Computed values

crystal  case  method  remark  ⟨d⟩ of the stretching bonds [angstrom]
bare Mo(110)  band of the B-Cl stretch of Cl bonded to B and two Mo (mixed with the Mo-B stretch of B bonded to two Cl and three Mo; B-Cl stretch of Cl bonded to B and Mo; one mode per cell) at the reacting site after the step BCl3 → BCl2* + Cl*, 1.1 nm² cell  GGA-PBEsol  the product may have lower forms  1.911